DFT results

| Compound | Symmetry | Theory | Lattice constant a [Å] | Lattice constant b [Å] | Lattice constant c [Å] |
|---|---|---|---|---|---|
| triclinic ordered Ge0.125Si0.875 | P1 | r2SCAN | 3.868 | 8.633 | 10.22 |